crystal, space group, system, method, result
rhombohedral Ti₃Ta₂Al₂C₃, "R3m, no. 160", "neutral carbon monovacancy (site 3 of 3), 40-atom cell", HSE06, electronic density of states near the Fermi level (within about 0.4 eV) 0.324 states/eV per atom
IrRh7, Fm-3m, -, PBEsol, electronic density of states near the Fermi level (within about 0.4 eV) 1.304 states/eV per atom
hexagonal Co₂Al₅, "P6₃/mmc, no. 194", "iridium dopant on a cobalt site (12-fold site), 1 in 8", PBEsol, electronic density of states near the Fermi level (within about 0.4 eV) 0.273 states/eV per atom
rhombohedral Ta₂AlC, "R3m, no. 160", "neutral carbon monovacancy, 28-atom cell", HISS, electronic density of states near the Fermi level (within about 0.4 eV) 0.243 states/eV per atom
monoclinic TaRu, "C2/c, no. 15", -, r2SCAN, electronic density of states near the Fermi level (within about 0.4 eV) 0.650 states/eV per atom
trigonal Zr₆PdSn₂, "P31m, no. 157", -, r2SCAN+SOC, electronic density of states near the Fermi level (within about 0.4 eV) 0.892 states/eV per atom
monoclinic SrCu₃, "C2/m, no. 12", "calcium dopant on a strontium site (20-fold site), 1 in 9", r2SCAN+D3(BJ), electronic density of states near the Fermi level (within about 0.4 eV) 0.425 states/eV per atom
LiMgRh8Zn2Ga4, I4/mmm, -, PBEsol, electronic density of states near the Fermi level (within about 0.4 eV) 0.419 states/eV per atom; mixing enthalpy with respect to P4/mmm MgRh₄ZnGa₂ and P4/mmm LiRh₄ZnGa₂ -1.015 meV per atom